formula, symmetry, case, method, eQV_zz/h at the ¹⁷O nucleus [MHz], net spin within the atom's Voronoi cell [electrons]
monoclinic HfO2, P21/c, "Ru on Hf's site, charge -1, spin 1/2, about C1 symmetry, nucleus: O with 1 Ru at 1.99 Å and 2 Hf at 2.01 to 2.11 Å, 1.99 Å from the atom with the most spin", r2SCAN on HSE06 geometries, -3.41, 0.035